We ran r2SCAN meta-GGA on Hf2TiN2 in C2/m and found that its mean nearest-neighbour (NN) distance of titanium for a coordination number of 3 is 2.057 Å.